Compound	Symmetry	Theory	Result	measured
alpha-BeSO₄	-	r²SCAN	crystal density 2.50 g/cm^3; signed distance to the hull of all other phases (positive above) -185 meV/atom; cohesion energy 5.00 eV/atom	density = 2.5 g/cm³ (tetragonal, 298 K)
GaZrSe (gallium zirconium selenide)	P4/nmm, no. 129	r2SCAN+rVV10	crystal density 6.92 g/cm^3; signed distance to the hull of all other phases (positive above) 22 meV/atom; density of states at the Fermi level 0.49 per eV per atom	-
Ni₂Th₃N₅ (nickel thorium nitride)	Immm, no. 71	r²SCAN	crystal density 10.79 g/cm^3; signed distance to the hull of all other phases (positive above) -15 meV/atom; cohesion energy 6.42 eV/atom; density of states at the Fermi level 0.19 per eV per atom	-
intermetallic TiCoGa₅	P4/mmm, no. 123	r²SCAN	crystal density 7.24 g/cm^3; signed distance to the hull of all other phases (positive above) -7 meV/atom; cohesion energy 3.69 eV/atom; density of states at the Fermi level 0.35 per eV per atom	-
HfTa₂BeB₅ (hafnium tantalum beryllium boride)	C2, no. 5	r²SCAN	crystal density 11.61 g/cm^3; signed distance to the hull of all other phases (positive above) 22 meV/atom; cohesion energy 7.16 eV/atom; density of states at the Fermi level 0.20 per eV per atom	-
fcc PdH	-	r²SCAN	crystal density 10.34 g/cm^3; signed distance to the hull of all other phases (positive above) 51 meV/atom; cohesion energy 3.28 eV/atom; density of states at the Fermi level 0.22 per eV per atom	cohesive energy = 3.29 eV per atom
SrHf(BO₃)₂	R3̄, no. 148	r2SCAN+rVV10	crystal density 5.31 g/cm^3; signed distance to the hull of all other phases (positive above) 2 meV/atom; cohesion energy 7.07 eV/atom	-
BaTaSe₃ (barium tantalum selenide)	P6₃/mmc, no. 194	PBE	crystal density 6.88 g/cm^3; signed distance to the hull of all other phases (positive above) 23 meV/atom; cohesion energy 4.88 eV/atom; density of states at the Fermi level 0.32 per eV per atom	-
CeRhGe (cerium rhodium germanide)	Pnma, no. 62	r²SCAN	crystal density 8.96 g/cm^3; signed distance to the hull of all other phases (positive above) 25 meV/atom; cohesion energy 5.38 eV/atom; density of states at the Fermi level 0.45 per eV per atom	-
AcAlN2	P21/c	r2SCAN+rVV10	crystal density 7.57 g/cm^3; signed distance to the hull of all other phases (positive above) 28 meV/atom; cohesion energy 5.82 eV/atom	-
CuMoO₄-III	-	r²SCAN	crystal density 5.56 g/cm^3; signed distance to the hull of all other phases (positive above) -7 meV/atom; cohesion energy 5.13 eV/atom	-
ScHF	R3̄m, no. 166	vdW-DF-cx	crystal density 3.19 g/cm^3; signed distance to the hull of all other phases (positive above) 48 meV/atom; density of states at the Fermi level 0.24 per eV per atom	-
LiSnP₃O₉	P1̄, no. 2	r²SCAN	crystal density 3.39 g/cm^3; signed distance to the hull of all other phases (positive above) 19 meV/atom; cohesion energy 5.13 eV/atom	-
Rh4As2P3Te3	P1	r²SCAN	crystal density 7.81 g/cm^3; cohesion energy 4.25 eV/atom; density of states at the Fermi level 0.378 per eV per atom	-
Ca2MgH6	I4/mmm	r²SCAN	crystal density 1.86 g/cm^3; cohesion energy 2.69 eV/atom	-
SnTeO5	C2221	r²SCAN	crystal density 6.73 g/cm^3; signed distance to the hull of all other phases (positive above) 49 meV/atom; cohesion energy 4.10 eV/atom	-
intermetallic CaGdPt₂	Fm3̄m, no. 225	r²SCAN	crystal density 11.54 g/cm^3; signed distance to the hull of all other phases (positive above) 42 meV/atom; cohesion energy 5.46 eV/atom; density of states at the Fermi level 0.42 per eV per atom	-
Na₄WO₅ (sodium tungsten oxide)	P1̄, no. 2	r²SCAN	crystal density 4.98 g/cm^3; signed distance to the hull of all other phases (positive above) -131 meV/atom; cohesion energy 4.82 eV/atom	-
TlInCl₆ (thallium indium chloride)	C2/m, no. 12	r2SCAN+rVV10	crystal density 4.21 g/cm^3; cohesion energy 2.78 eV/atom	-
BaSc4Au3In	P4/nmm	r²SCAN	crystal density 7.73 g/cm^3; signed distance to the hull of all other phases (positive above) 45 meV/atom; cohesion energy 4.13 eV/atom; density of states at the Fermi level 0.59 per eV per atom	-
alpha-GaGeTe	-	r2SCAN+rVV10	crystal density 5.39 g/cm^3; cohesion energy 3.48 eV/atom	density = 5.46 g/cm³ (rhombohedral, calculated from lattice parameters, X-ray)
NaBaAl₄O₆N	P31c, no. 159	r²SCAN	crystal density 3.88 g/cm^3; cohesion energy 5.92 eV/atom	-
Rb₂₆Si₆O₂₅	P1̄, no. 2	r²SCAN	crystal density 3.76 g/cm^3; signed distance to the hull of all other phases (positive above) 23 meV/atom; cohesion energy 4.15 eV/atom	-
clinobarylite (BaBe₂Si₂O₇)	-	r²SCAN	crystal density 4.01 g/cm^3; signed distance to the hull of all other phases (positive above) -39 meV/atom; cohesion energy 6.40 eV/atom	BaBe2Si2O7 (barylite, Pna21): density = 4.038 g/cm³ (calculated from X-ray cell)